At the HSE06 level, In<sub>2</sub>AsPS<sub>4</sub>Se<sub>4</sub> (space group C2) (remark: doubtful: it includes the strain energy of another functional's geometry) shows a mixing enthalpy with respect to C2 InPS<sub>2</sub>Se<sub>2</sub> and C2 InAsS<sub>2</sub>Se<sub>2</sub> of 0.845 meV per atom.